PBEsol + Landauer transport run on the fcc Ir(111) / 12.1 Cl atoms per nm² / fcc Ir(111) junction, listed from the bottom up, close-packed rows parallel, the two leads twinned (remark: the same calculation in r2SCAN missed its lab check on sharp joins of pure metals; an idealized interface; tunneling, so only an order of magnitude) finished: areal resistance = 73.5 fΩ m², R̄ = 99.3 %, Landauer G/A = 0.01352 ×10¹⁵ S/m²
LAK + Landauer transport run on the rock-salt TiN(001) / C11b MoSi2(110) junction, listed from the bottom up, matched at 12:6 surface cells, strained by up to 2%, each crystal's close-packed rows turned from the last one's by 3° (remark: the same calculation in r2SCAN missed its lab check on sharp joins of pure metals; an idealized interface; sensitive to the cell, as the crystal has few channels) finished: areal resistance = 8.93 fΩ m², average reflection probability for electrons incident from the lower TiN = 93.8 %, mean reflection probability, electrons incident from upper MoSi2 = 31.3 %, Landauer G/A = 0.07009 ×10¹⁵ S/m²
PBEsol + Landauer transport run on the Σ27 (115)[1-10] symmetric tilt grain boundary in CsCl-type RhAl (remark: the same calculation in r2SCAN missed its lab check on pure metals' clean boundaries) finished: areal resistance = 4.26 fΩ m², R̄ = 66.5 %, Landauer G/A = 0.1564 ×10¹⁵ S/m²
r2SCAN + Landauer transport run on bcc Mo(001) / Ni-terminated CsCl-type NiAl(001) junction, listed from the bottom up, matched at 4:5 surface cells, strained by up to 0.8%, each crystal's close-packed rows turned from the last one's by 27° (remark: this method missed its lab check on sharp joins of pure metals; an idealized interface; it has moments that may be an artifact) finished: areal resistance = 2.24 fΩ m², mean electron reflection probability for incidence from the lower Mo = 74.1 %, mean reflection probability, electrons incident from upper NiAl = 68.1 %, Landauer G/A = 0.3178 ×10¹⁵ S/m²